LDA run on litharge (plumbous oxide), (001)-plane biaxial strain: +2.25% finished: energy relative to the unstrained cell = 7.784 meV/atom, mean in-plane stress, positive in tension = 2.850 GPa
WC run on hexagonal SnMgNa2 (space group P63/mmc), [0001] axis strained uniaxially by +2% finished: energy relative to the unstrained cell = 1.294 meV/atom, uniaxial stress, positive in tension = 0.693 GPa
PET-OMat-S (machine-learned potential) run on monoclinic SnGeSi6O16 (space group C2), (010)-plane biaxial strain: +1% finished: energy relative to the unstrained cell = 0.421 meV/atom, mean in-plane stress, positive in tension = 0.414 GPa
LDA run on triclinic Sn4Ge4Te9S3 (space group P1), uniaxially strained by -4.5% along [100], zero transverse strain (remark: doubtful: it includes the strain energy of another functional's geometry) finished: energy relative to the unstrained cell = -12.61 meV/atom
SevenNet-0 (machine-learned potential) run on elemental gallium-I, (001)-plane biaxial strain: -1.2% (remark: doubtful: it relaxed to a cell whose proportions differ from the given one's by over 8%) finished: energy relative to the unstrained cell = 0.670 meV/atom, mean in-plane stress, positive in tension = -0.459 GPa
HSE06+D3(BJ) run on monoclinic TaLa2SbO8 (space group Cm), (010)-plane biaxial strain: +2% (remark: doubtful: it includes the strain energy of another functional's geometry) finished: energy relative to the unstrained cell = 13.19 meV/atom
PBE run on InP (indium monophosphide), [110] axis strained uniaxially by -0.5% finished: energy relative to the unstrained cell = 0.172 meV/atom, uniaxial stress, positive in tension = -0.417 GPa
PET-MAD-S 1.6 (machine-learned potential) run on orthorhombic ScLaS3 (space group Pnma), -2.25% (010) biaxial strain, out-of-plane dimension fixed finished: energy relative to the unstrained cell = 13.45 meV/atom, mean in-plane stress, positive in tension = -4.356 GPa
PET-OMAD-S (machine-learned potential) run on orthorhombic TiSi (titanium monosilicide) (space group Cmmm), +3.38% [010]/[001] shear strain finished: energy relative to the unstrained cell = 1.577 meV/atom, shear stress = 1.080 GPa
PET-OMat-S (machine-learned potential) run on Fe7Co5Ni2 (space group P2/m), +2% biaxial strain in the (001) plane, other dimensions held finished: energy relative to the unstrained cell = 10.73 meV/atom, mean in-plane stress, positive in tension = 7.228 GPa
PBE run on orthorhombic BaSrTi2O6 (BST 50/50) (space group Amm2), +1.2% [010]/[001] shear strain finished: energy relative to the unstrained cell = 0.069 meV/atom, shear stress = 0.168 GPa
PET-MAD-S 1.6+D3(BJ) (machine-learned potential) run on monoclinic PtHfS4 (space group P2/m), (100)-plane biaxial strain: +1.5% finished: energy relative to the unstrained cell = 3.795 meV/atom, mean in-plane stress, positive in tension = 1.961 GPa
SevenNet-0+D3(BJ) (machine-learned potential) run on hexagonal Gd2O3 (space group P-3m1), +2.4% uniaxial strain along [0001] finished: energy relative to the unstrained cell = 2.878 meV/atom, uniaxial stress, positive in tension = 2.796 GPa
PET-OMAD-S (machine-learned potential) run on InBAs2 (space group P-4m2), +4.5% biaxial strain in the (001) plane finished: energy relative to the unstrained cell = 24.51 meV/atom, mean in-plane stress, positive in tension = 4.660 GPa
MACE-MPA-0 (machine-learned potential) run on tetragonal Ru2LaGe2 (space group I4/mmm), (110)-plane biaxial strain: +2% finished: energy relative to the unstrained cell = 11.18 meV/atom, mean in-plane stress, positive in tension = 4.470 GPa
EAM (force field) run on cubic Pt7Cu (space group Fm-3m), [110] axis strained uniaxially by +1% finished: energy relative to the unstrained cell = 0.945 meV/atom, uniaxial stress, positive in tension = 2.060 GPa